Simulation summary

With SevenNet-0 (machine-learned potential), we obtain for LiAu6Cd (space group P4/mmm, No. 123) a lowest optical-branch frequency at the BZ center (negative for an imaginary mode) of 32.80 cm^-1.
With PET-OMat-S+D3(BJ) (machine-learned potential), we obtain for α-quartz silica (space group P3121, No. 152) (+2% biaxial (0001) strain at constant perpendicular cell length) a lowest optical-branch frequency at the BZ center (negative for an imaginary mode) of 121.1 cm^-1.
Calculations on Ir2PtNi (space group P3m1, No. 156) with PET-OMat-S (machine-learned potential) yield a lowest optical-branch frequency at the BZ center (negative for an imaginary mode) of 55.24 cm^-1.
With PET-OMat-S (machine-learned potential), we obtain for HfZrAu2Al2 (space group P-62m, No. 189) a lowest optical-branch frequency at the BZ center (negative for an imaginary mode) of 74.99 cm^-1.